Computed values

ordered Mg0.6Zn0.4O(100) slab [C2/m, #12], 4.3 Å thick | GGA-PBEsol | electron affinity 4.08 eV
In4AlAs2Sb3 [R3m], (11-20) surface, 6.8 Å film | GGA-PBEsol | electron affinity 4.56 eV